Q: What does PBE0@PBE give for Ca2BiTaO6 (C2/m, monoclinic)?
A: The theoretical smallest direct gap is 4.444 eV.

Task: estimate the TM result for SbTlF6 (R-3) (remark: doubtful: it includes the strain energy of another functional's geometry).
Answer: formation energy -2.34 eV/atom